According to r2SCAN meta-GGA, the (001) surface of Zr5Ge4 [No. 92] (top layer Zr, then Zr and Ge) has a work function Φ of 3.26 eV.
According to r2SCAN meta-GGA, the (10-10) surface of Sn2Ag2ScY [No. 156] (top layer Y (out of YSc), then AgSn) has a work function Φ of 2.74 eV.